DFT results

DFT (PBEsol) run on Cu2InAlO4 (P-3m1), Mg substituting for Cu, 1 in 8 (remark: doubtful) finished: net spin moment of the cell = 0.125 μB, largest spin moment on one atom = 0.005 μB